a-InGaZnO₄ (low density, 4.75 g/cc), O vacancy holding one H (charge 0; as H on metal; the missing O was bonded to 2 In and 1 Ga; nearest metals Ga at 1.8 Å, In at 2.0 Å, In at 3.0 Å, Zn at 3.1 Å and In at 3.8 Å) by hybrid DFT (HSE06) (remark: not checked against measurements; a learned potential made the glass) -> energy above the average of the two neighbouring charge states (positive values indicate a form that is never stable) 1.04 eV